First-principles data

ωB97M-V//r2SCAN+rVV10 predicts that the reaction SiCl2(g) + H* → SiHCl2* (insertion in a surface bond) at a surface Si atom at a step's edge on hydrogen-terminated Si(001)-2×1 surface with SB steps in the non-rebonded configuration (slab model with a 4.73 nm² lateral cell) (remark: not checked against measurements) has an activation barrier relative to the adsorbed state of 0.78 eV, a saddle-point energy relative to the separated reactants of 0.37 eV, a reverse barrier height Eb,rev of 1.91 eV and an overall energy barrier (largest rise from any state to a later one) of 0.78 eV.

RPBE//r2SCAN+rVV10 gives the reaction Cl* + H* → HCl(g) (recombinative desorption) at two bonded surface atoms (Si-Cl and C-H) on otherwise H-covered 4H-SiC(11-20) (slab model with a 1.07 nm² lateral cell) (remark: r2SCAN+rVV10 missed its lab check on barriers; no saddle was found) a ΔE‡ of 3.26 eV.

r2SCAN+rVV10 predicts that the reaction S (adatom) + Si (top layer) → S (top layer) + Si (adatom) (an adatom's exchange into the top layer) on 2×1-reconstructed clean Si(001) surface at +1.5% biaxial in-plane strain (slab model with a 2.44 nm² lateral cell) (remark: not checked against measurements; a bare dimer is flat rather than buckled in some state; a higher saddle may lie on the way; a structure isn't fully relaxed; its electronic state is in doubt; on this stretched face a flat dimer may be lower; the path was followed in a higher electronic state) has a ΔE‡ of 1.88 eV and a reverse barrier height Eb,rev of 0.68 eV.

ωB97M-V//r2SCAN+rVV10 predicts that the etch step (*O)2SiF2 + HCl(g) → (*O)SiClF2 + *OH (HCl breaking the Si-O back bond; once the site has reacted with 1 HF) on amorphous SiO2 surface bearing 4.1 OH per square nanometre (1.45 nm² cell, Si site starting with 1.57 and 1.57 Å bonds to F and 1.61 and 1.61 Å bonds to O) (remark: r2SCAN+rVV10 missed its lab check on barriers; one patch of a glass that a learned potential made; one site of one small amorphous model; the surface is metastable, as it has a lower form) has an activation barrier relative to the adsorbed state of 1.39 eV, a transition-state energy vs. reactants at infinite separation of 0.97 eV and a transition-state energy relative to the final state, ETS − EFS of 0.95 eV.

r2SCAN+rVV10 predicts that the reaction Hf(NEtMe)4 → HfC12H32N4(H)* (in which the surface's O-H bond parts, with what it took from the surface in brackets; Hf(NEtMe)4 = tetrakis(ethylmethylamido)hafnium) at a full inhibitor layer of acetylacetone (enol) (bound by Hacac + OH* → C5H7O2* + H2O; 3.3 per nm²) on a-HfO2 slab with 6.7 surface OH per nm² (1.19 nm² of surface per supercell) (remark: not checked against measurements; crowded by its periodic images; one patch of a glass that a learned potential made) has an activation energy from the adsorbed state of 1.36 eV.

rev-vdW-DF2//r2SCAN+rVV10 gives the reaction H(g) + Cl* → HCl(g) (abstraction by a radical) at a surface Si atom on Cl-covered Si(001)-2×1, with one Ge atom just under the site (slab model with a 2.36 nm² lateral cell) (remark: r2SCAN+rVV10 missed its lab check on barriers) an activation barrier relative to the adsorbed state of 0.13 eV, a saddle-point energy relative to the separated reactants of 0.08 eV, an Eb,rev referenced to the adsorbed products of 0.77 eV and an energetic span of the reaction path, desorption included (largest rise from any state to a later one) of 0.21 eV.

RPBE//r2SCAN+rVV10 predicts that the reaction SiMe3(NMe2) → SiMe3* + NMe2* (dissociative adsorption) on bare Pt(111) facet (slab model with a 1.07 nm² lateral cell) (remark: r2SCAN+rVV10 missed its lab check on barriers; its electronic state is in doubt) has an activation barrier relative to the adsorbed state of 1.16 eV, a saddle-point energy relative to the separated reactants of 1.73 eV, a reverse barrier height Eb,rev of 0.82 eV and an overall energy barrier (largest rise from any state to a later one) of 1.73 eV.

PBE0-D3(BJ) on r2SCAN+rVV10 geometries predicts that the reaction Si-N + H2 → Si-H + H-N of one molecule with one Si-N bond in amorphous Si2N2O (at the bond with the lowest transition state found) (remark: barely checked against measurements; a learned potential made the glass; probably about 0.2 eV too low, to judge by coupled cluster on molecules) has an E_act with respect to the molecule's most favorable state next to the bond of 0.54 eV.

ωB97M-V//r2SCAN+rVV10 gives the reaction N-H* + Hf(OiPr)4 → N-Hf(OiPr)3* + iPrOH (Hf(OiPr)4 = tetraisopropoxohafnium) at a full inhibitor layer of acetic acid (bound by AcOH + NH2* → C2H3O2* + NH3; 4.3 per nm²), less one molecule per cell, on NH2/NH-terminated amorphous Si3N4 (4.3 NH2/nm², 4.3 NH/nm²) (1.16 nm² of surface per supercell) (remark: not checked against measurements; crowded by its periodic images; its edge-sharing tetrahedra may be unusually reactive; one patch of a glass that a learned potential made; the slab has a lower form) an activation energy from the adsorbed state of 1.05 eV.

rev-vdW-DF2//r2SCAN+rVV10 predicts that the reaction aniline → C6H6N* + H* (by C-H scission, on the surface's metal atoms) on W(110) + (2×1)-O(3-fold hollow) at θ = 1/2 (1.13 nm² of surface per supercell) (remark: r2SCAN+rVV10 missed its lab check on barriers) has an activation energy from the adsorbed state of 1.03 eV and an ETS − E(separated reactants) of -0.15 eV.

r2SCAN+rVV10 predicts that the reaction SiH3Cl → SiH3* + Cl* on a-Al2O3 slab with 7.2 surface OH per nm² (1.11 nm² of surface per supercell) (remark: this method missed its lab check on barriers; a lower path may exist; includes a surface proton's move; one patch of a glass that a learned potential made; the slab has a lower form) has an activation energy from the adsorbed state of 1.24 eV.

HSE06-D3(BJ)//r2SCAN+rVV10 with a ωB97M-V cluster correction predicts that the etch step (*Ge)(*GeH)2GeH + H2(g) → (*Ge)(*GeH)GeH2 + *GeH2 (H2 breaking the Ge-Ge chain bond) on slab of Ge(110) whose top-layer atoms are each capped with one H (simulation box with 1.36 nm² in-plane area) (remark: r2SCAN+rVV10 missed its lab check on barriers) has an activation barrier relative to the adsorbed reactants of 3.00 eV, a relative TS energy (separated reactants = 0) of 2.96 eV and a back-reaction barrier of 2.12 eV.